{"formula": "Al6 Co3 Cu2 Ni1", "sg": "Pm, no. 6", "xc": "PBEsol", "energy relative to the composition-weighted average of Co5NiAl6 and Cu5NiAl6 in their P2/m forms [meV per atom]": -11.62}